Simulation summary

We ran PBE0-D3(BJ)//ωB97X-D3(BJ) on e + HfF3(NH3) → NH3 + HfF3+ + 2e (dissociative ionization, gas phase) (remark: not checked against measurements) and found that its thermodynamic threshold energy at 0 K is 8.94 eV.
When polar orthorhombic (Pca21) HfO2 with Fe on 6.25% of the cation sites and compensating vacancies on 1.56% of the O sites (stress-free, one quasi-random Hf30Fe2O63 cell, uniform polarization reversal with the polar and spacer layers swapping roles) is calculated with HSE06 on r²SCAN+rVV10 geometries (remark: another path to the same state is lower), the theoretical electronic band gap (at the transition state) is 4.02 eV.
When one Al atom on free-standing monolayer InSe with one Se vacancy in the upper face is calculated with r²SCAN+rVV10 (remark: this method missed its lab check), the transition-state energy for penetration relative to the free atom is -1.04 eV, the E_f of the penetration transition state (μ_Al = bulk Al) is 2.69 eV and the transition-state energy of through-layer migration, adatom on the pristine layer as reference is 0.02 eV.
We ran PBEsol on rescaled r²SCAN geometries on a freestanding 1.05 nm (110) film of Rh-Al compound RhAl (Pm-3m, No. 221) (slab of 5 atomic layers, ordered O adlayer (8 atoms/nm²) on the top surface, 300 K, transport along [001]) (remark: not checked against measurements) and found that its conductance per unit width in the ballistic limit is 8.37 G₀/nm, its Sharvin conductance per unit cross section GSh/A is 0.617 ×10¹⁵ S/m², its per-area ballistic conductance ratio (G/A)/(G/A)_bulk is 1.28, its conductivity normalised by its bulk value at the same constant τ is 0.900 and its G_bal/G_bal,clean along the same crystal direction is 0.916.